InGaZnO4 in a low-density amorphous state at 5.53 g/cm³, O atom (bonded to 2 Ga and 1 Zn at 1.79 to 2.07 Å), non-defective cell, melt-quench realization 5 by HSE06 on r2SCAN geometries (remark: such values missed their lab check; a learned potential made the glass) -> ¹⁷O C_Q 5.44 MHz
In-Ga-Zn oxide (amorphous, 10:1:1 metal atomic ratio), O atom (of a hydroxyl; neighbours In at 2.07 Å (which has 6 O), In at 2.26 Å (6 O); H at 0.984 Å; 0.98 Å from the defect) at interstitial H (charge +1; as a hydroxyl; nearest metals Ga at 2.4 Å, In at 2.6 Å, In at 2.9 Å, In at 3.1 Å and In at 3.3 Å) by HSE06 on r2SCAN geometries (remark: such values missed their lab check; a learned potential made the glass; includes a lasting rearrangement of the glass) -> ¹⁷O C_Q -5.37 MHz, η (EFG) 0.73
a-In-Ga-O (cation ratio In:Ga = 1:1), O atom (bonded to 2 In and 1 Ga; 2.93 Å from the defect) at an O vacancy holding two H (charge 0; as two H on metals; the missing O was bonded to 1 In and 2 Ga; nearest metals Ga at 1.9 Å, Ga at 2.0 Å, In at 2.2 Å, In at 3.5 Å and Ga at 3.7 Å) by HSE06 on r2SCAN geometries (remark: such values missed their lab check; a learned potential made the glass) -> ¹⁷O C_Q 5.46 MHz
a-In-Ga-O (cation ratio In:Ga = 3:1), O atom (bonded to 3 In and 1 Ga at 1.88 to 2.39 Å), non-defective cell, melt-quench realization 2 by r²SCAN (remark: such values missed their lab check; a learned potential made the glass) -> ¹⁷O C_Q -2.99 MHz, η (EFG) 0.56